Formula  Symmetry  Case  Theory  Result  measured
Co3SeSn2Te  R3m  -  r2SCAN+rVV10  mean density of states in a window of roughly ±0.2 eV centred on EF 0.452 states/eV per atom; spin polarization near the Fermi level -25.37 %; maximum local spin moment 1.287 μB  -
lanthanum cobaltite (LaCoO3)  Imma  under biaxial strain of -4.5% in the (010) plane, other dimensions fixed  DFT-PBE  mean density of states in a window of roughly ±0.2 eV centred on EF 0.350 states/eV per atom; maximum local spin moment 0.007 μB  -
rutile niobium dioxide  -  -  DFT-PBEsol  mean density of states in a window of roughly ±0.2 eV centred on EF 0.504 states/eV per atom; Hill shear modulus 98.55 GPa; Young's modulus (Voigt–Reuss–Hill average) 261.8 GPa; elastic stiffness constant C11 338.5 GPa; elastic stiffness constant C12 257.8 GPa; elastic stiffness constant C13 184.6 GPa  NbO2 (tetragonal, I41/a): shear modulus 97.19 GPa (296 K, Hill average from single-crystal constants, ultrasonic pulse)
AuCu3As2  P-4m2  -  WC  mean density of states in a window of roughly ±0.2 eV centred on EF 0.358 states/eV per atom  -